First-principles data

NaYS2 in R-3m by HSE06, on the structure from r2SCAN+rVV10 -> ε_∞ (HSE06) 4.63
EuSO4 in I4_1/a by HSE06, on the structure from r2SCAN -> ε_∞ (HSE06) 2.93
InS in Pnnm by HSE06, on the structure from r2SCAN -> ε_∞ (HSE06) 7.48
CuBeInS3 in Cc by HSE06, on the structure from r2SCAN -> ε_∞ (HSE06) 6.13